r²SCAN ΔSCF gives the beryllium–vacancy complex (BeGa–VAs) in CuAu-I ordered In0.5Ga0.5As (In and Ga in alternate (001) planes (the real alloy is mostly random), charge +2, atom: Be with 3 As at 2.21 to 2.23 Å, part of the defect) (remark: such values missed their lab check, which had only other elements; one k-point can split like atoms by about 0.3 eV; functionals differ on Be's initial-state shifts) an initial-state term of ΔEB(Be 1s) (reference: Be on the Ga site, defect charge -1) of 0.74 eV and a final-state component of the Be 1s CLS (vs. Be_Ga with q = -1) of 0.13 eV.
r²SCAN ΔSCF gives the beryllium–selenium complex (BeIn–SeP) in zinc-blende indium phosphide (charge 0, atom: Be with 3 P at 2.21 Å and 1 Se at 2.47 Å, part of the defect) (remark: such values missed their lab check, which had only other elements; one k-point can split like atoms by about 0.3 eV; functionals differ on Be's initial-state shifts) an initial-state term of ΔEB(Be 1s) (reference: Be on the In site, defect charge -1) of 0.50 eV and a final-state component of the Be 1s CLS (vs. Be_In with q = -1) of 0.15 eV.
r²SCAN ΔSCF predicts that the beryllium–vacancy complex (BeGa–VO) in monoclinic gallium oxide (charge -1, on the O site with 3 Ga at 1.84 to 1.94 Å and the Ga site with 6 O at 1.94 to 2.07 Å, atom: Be with 3 O at 1.58 to 1.61 Å, part of the defect) (remark: such values missed their lab check, which had only other elements; functionals differ on Be's initial-state shifts) has an initial-state term of ΔEB(Be 1s) (reference: Be on the Ga site, defect charge -1) of 0.43 eV and a final-state component of the Be 1s CLS (vs. Be_Ga with q = -1) of 0.18 eV.